Simulation summary

formula; symmetry; system; theory; remark; result
the gas-phase protolysis In(CH3)Cl2 + HCl → InCl3 + CH4; -; -; ωB97M-V//ωB97X-D3(BJ); -; "heat of reaction ΔH at 298 K -101.2 kJ mol⁻¹; reaction Gibbs energy ΔrG at 100 °C and 1 bar -92.9 kJ mol⁻¹; reaction Gibbs energy ΔrG at 200 °C and 1 bar -90.7 kJ mol⁻¹; reaction Gibbs energy ΔrG at 300 °C and 1 bar -88.4 kJ mol⁻¹; reaction Gibbs energy ΔrG at 400 °C and 1 bar -85.9 kJ mol⁻¹"
6-layer WS2 with the layer registry AbA/BcB/AbA/CaC/AbA/BcB; -; registry given bottom first, anions in caps; optB86b-vdW; not checked against measurements; "Δz between the facing atomic planes of layers 1 and 2 (bottom layer = 1) 3.067 angstrom; Δz between the facing atomic planes of layers 2 and 3 (bottom layer = 1) 3.065 angstrom; Δz between the facing atomic planes of layers 3 and 4 (bottom layer = 1) 3.065 angstrom; Δz between the facing atomic planes of layers 4 and 5 (bottom layer = 1) 3.066 angstrom; Δz between the facing atomic planes of layers 5 and 6 (bottom layer = 1) 3.067 angstrom"
amorphous In-Ga-Zn oxide (In:Ga:Zn = 1:3:6); -; "In atom (bonded to 5 O; to 6 O without the defect; 2.21 Å from the defect) at an O vacancy (charge 0; the missing O was bonded to 1 In, 1 Ga and 2 Zn; nearest metals Zn at 1.6 Å, Zn at 1.7 Å, In at 2.2 Å, Ga at 2.4 Å and Zn at 2.8 Å)"; DFT (r2SCAN); "not checked against measurements; a learned potential made the glass; with the core hole its sign may differ"; "initial-state contribution to the In 1s binding energy shift from the average over In atoms in the defect-free film 0.46 eV; initial-state ΔBE(In 1s) vs. the same atom without the defect 0.28 eV"
aqueous-phase Si–N bond cleavage by H2O in the silicon nitride model cluster Si(NH2)3-NH2; -; associative reaction in pure water with 6 more waters included explicitly; PBE0-D3(BJ)/SMD//B3LYP-D4; this method missed its lab check; "Gibbs free energy of association of the separated reactants into the reactant complex at 25 °C -3.0 kJ mol⁻¹; ΔG‡(TS1) vs. separated reactants (Si–O formation, 25 °C) 62.0 kJ mol⁻¹; ΔG(INT1, adduct) at 25 °C relative to separated reactants -12.8 kJ mol⁻¹; free energy of intermediate 2 (an adduct) with respect to the isolated reactants at 25 °C -18.7 kJ mol⁻¹; relative free energy of TS2 at 25 °C (Si-N cleavage, separated reactants taken as zero) -11.9 kJ mol⁻¹; Gibbs energy ΔG of the post-reactive complex relative to the reactants at infinite separation (25 °C) -75.7 kJ mol⁻¹"
H-terminated Ge(001)-(2×1); -; reaction SiH3(g) + H* → SiH4(g) (abstraction by a radical) at a surface Ge atom, surface cell area 2.56 nm²; HSE06-D3(BJ)//r2SCAN+rVV10 with a CCSD(T) cluster correction; not checked against measurements; "E(separated products) − E(separated reactants) -0.86 eV; ΔE_rxn from the separated reactants to the adsorbed products, prior to desorption -1.16 eV; E_des of the gaseous product 0.30 eV"
Ru on the Al site at the Σ3 (111)[1-10] symmetric tilt grain boundary of CsCl-type NiAl; -; 1.76 at/nm² of solute; LAK + Landauer transport; "the same calculation in r2SCAN missed its lab check on pure metals' clean boundaries; may not be converged"; "segregation-induced change in GB specific resistance 0.317 fΩ m²; RA 1.04 fΩ m²; mean probability of electron backscattering at the interface 52.7 %; conductance per area from the Landauer formula 0.5092 ×10¹⁵ S/m²"
rutile SnO2; P42/mnm, #136; Sb_Sn–N_O complex, charge +1, spin 1/2, about Cs symmetry, nucleus: Sn with 6 O at 2.05 to 2.09 Å, 4.71 Å from the atom with the most spin; r2SCAN on HSE06 geometries; the isotropic part lacks core polarization; "Fermi contact term of the ¹¹⁹Sn hyperfine interaction 22.1 MHz; anisotropic ¹¹⁹Sn hyperfine coupling constant b (A∥ = a + 2b) 0.70 MHz"
Te-doped AlP (F-43m, 7.6×10²⁰ cm⁻³, 3.12% of P sites substituted); -; neutral dopants arranged periodically, fixed undoped r2SCAN cell, without spin-orbit interaction; LAK on r2SCAN geometries; the same calculation in HSE06 missed its lab check; "electron effective mass from the plasma frequency 0.441 m₀; unscreened plasma energy ħω_p 1.54 eV"
bare W(110); -; one impact of a neutral 75 eV Ar atom, incident along the normal, aimed at a point 0.1 Å from the highest W atom, on a line that passes 0.10 Å from W at the top and 1.48 Å from W 2.1 Å below the top, slab at 0 K, depths below the host's highest atom, negative above it; r2SCAN molecular dynamics; one trajectory, not a mean; "projectile's kinetic energy 0.7 fs into the simulation 75.02 eV; projectile's kinetic energy 4.1 fs into the simulation 75.00 eV; projectile's kinetic energy 7.5 fs into the simulation 74.88 eV; projectile's kinetic energy 10.9 fs into the simulation 74.00 eV; projectile's kinetic energy 14.4 fs into the simulation 63.41 eV; projectile's kinetic energy 18.5 fs into the simulation 3.38 eV"
cubic GaAs; -; Se_As–Cu_Ga complex, lowest-energy configuration for each charge state; DFT (r2SCAN); -; "relaxation volume ΔV_rel of the 0 charge state -3.4 Å^3; lowest (most negative or least positive) strain derivative of the formation energy among defect orientations, (001) biaxial tension, q = 0 -14 meV/%; maximum dE_f/dε over defect orientations for biaxial tensile strain in the (001) plane, charge state 0 33 meV/%; strain derivative of the defect formation energy for uniaxial stress along [110] (tensile strain positive), charge state 0, minimum over defect orientations -18 meV/%; strain derivative of the defect formation energy for uniaxial stress along [110] (tensile strain positive), charge state 0, maximum over defect orientations 36 meV/%"
first intermediate in the aqueous cleavage of the Si-O bond of SiF3-OSiH3 (a cluster model of SiO2) by acetic acid; -; "3 further explicit waters, etchant at 1 mol/L, associative path; at this point: adduct"; B3LYP-D4/C-PCM; -; internuclear distance of the scissile Si–O bond to the leaving group 1.639 angstrom
the aqueous reaction H3PO4 + SnF3(OSi(OH)3) → SnF3(OP(O)(OH)2) + Si(OH)4; -; undissociated molecules at 1 mol/L in pure water, no explicit solvent; LC-ωPBE-D3(BJ)/SMD//B3LYP-D4; checked against only a few measurements; G(products) − G(reactants) at 25 °C 5.5 kJ mol⁻¹